Simulation summary

intermetallic KMgBi (P4/nmm, #129) | DFT (r2SCAN) | ΔEf -0.63 eV atom⁻¹
scandium ruthenium germanide (ScRuGe) (P-62m, #189) | DFT (r2SCAN) | ΔEf -0.85 eV atom⁻¹
intermetallic Ag₂Au₃Zn₃ (Immm, #71) | DFT (PBEsol) | ΔEf -0.17 eV atom⁻¹
silver antimony telluride (R-3m, #166) | r2SCAN+rVV10 | ΔEf -0.10 eV atom⁻¹; vs lab value: AgSbTe2 (Fm-3m): formation enthalpy = -44.5 kJ/mol (298 K, EMF)
intermetallic LiMn₂Al₈ (Cm, #8) | DFT (r2SCAN) | ΔEf -0.16 eV atom⁻¹
Fe6BP (C2) | DFT (r2SCAN) | ΔEf -0.20 eV atom⁻¹
InGeS₃ (R-3, #148) | hybrid DFT (HSE06) | ΔEf -0.51 eV atom⁻¹
calcium orthostannate (Pbam, #55) | hybrid DFT (HSE06) | ΔEf -2.53 eV atom⁻¹
AlSiTe₃ (P-31m, #162) | vdW-DF-cx | ΔEf -0.25 eV atom⁻¹
calcium hafnium nitride (CaHf₄N₆) (Cmcm, #63) | hybrid DFT (HSE06) | ΔEf -1.70 eV atom⁻¹
copper(I) tetracyanoborate (P-43m, #215) | DFT (r2SCAN) | ΔEf 0.21 eV atom⁻¹
manganese(II) arsenate (P2₁/c, #14) | r2SCAN+U | ΔEf -1.82 eV atom⁻¹; vs lab value: Mn3(AsO4)2 (phase not stated): formation enthalpy = -2366.3 kJ/mol (single crystal, 298.15 K)
Zn2GeS4 (I-4) | HSEsol | ΔEf -0.71 eV atom⁻¹
hafnium titanium nitride (HfTi₃N) (Pmn2₁, #31) | DFT (r2SCAN) | ΔEf -0.85 eV atom⁻¹
lithium technetium fluoride (Li₂TcF₆) (P4₂/mnm, #136) | DFT (r2SCAN) | ΔEf -2.84 eV atom⁻¹
neodymium thulium sulfide (Nd₆TmS₈) (Fm-3m, #225) | DFT (r2SCAN) | ΔEf -2.35 eV atom⁻¹